DFT results

We ran PBEsol on ScW2B4 (Immm) and found that its mean density of states in a window of roughly ±0.2 eV centred on EF is 0.204 states/eV per atom, its Voigt–Reuss–Hill shear modulus is 240.0 GPa, its Young's modulus E in the Hill approximation is 566.9 GPa, its Poisson's ratio (Voigt–Reuss–Hill average) is 0.181, its longitudinal acoustic velocity (polycrystalline average) is 7.492 km/s and its transverse wave speed cT in a polycrystalline solid is 4.676 km/s.

We ran WC on D022 NbPd3 (I4/mmm) and found that its mean density of states in a window of roughly ±0.2 eV centred on EF is 0.481 states/eV per atom and its mean Fermi speed is 4.497 10⁵ m/s.

We ran HSE06 on SrCaAu2 (Amm2) and found that its mean density of states in a window of roughly ±0.2 eV centred on EF is 0.505 states/eV per atom and its mean Fermi speed is 5.352 10⁵ m/s.

We ran r2SCAN on La3As2Bi (P-3m1) (on the lattice of Y3As2Bi) and found that its mean density of states in a window of roughly ±0.2 eV centred on EF is 0.166 states/eV per atom.

We ran r²SCAN+rVV10 on Mg4PdTl (I422) and found that its mean density of states in a window of roughly ±0.2 eV centred on EF is 0.340 states/eV per atom.

We ran r²SCAN+SOC on CrB-type YSi (Cmcm) and found that its mean density of states in a window of roughly ±0.2 eV centred on EF is 0.480 states/eV per atom and its mean Fermi speed is 4.637 10⁵ m/s.

We ran rev-vdW-DF2 on LaPdBi2 (P4/nmm) and found that its mean density of states in a window of roughly ±0.2 eV centred on EF is 0.660 states/eV per atom.

When Nb2V3Al (R-3m) (+2.4% biaxial strain in the (11-20) plane, other dimensions held) is calculated with PBEsol, the mean density of states in a window of roughly ±0.2 eV centred on EF is 1.078 states/eV per atom, the elastic strain energy is 20.71 meV per atom and the mean biaxial stress (tension positive) is 8.737 GPa.